Calculated properties

rev-vdW-DF2 run on NCCN* on Rh(111) finished: shortest adsorbate-to-substrate N–Rh bond distance = 1.98 Å, shortest adsorbate-to-substrate C–Rh bond distance = 2.02 Å, maximum N-C bond length within the adsorbate = 1.33 Å, adsorbate C–C bond length = 1.42 Å
rev-vdW-DF2 run on Al/Rh-terminated RhAl(110) with adsorbed N2 finished: shortest adsorbate-to-substrate N–Rh bond distance = 1.99 Å, adsorbate N–N bond length = 1.12 Å